Within DFT-r2SCAN, TlVO2(TeO3) (Pna21) is found to have an electron density-of-states effective mass of 17 m_e, a conduction band effective density of states N_c at 300 K of 1.7e+21 per cm³, a ΔE to next CB of 0.00 eV, a hole effective mass m_p* of 4.2 m_e, a density of states effective mass of holes of 5.7 m_e and an effective DOS N_v (T = 300 K) of 3.4e+20 per cm³.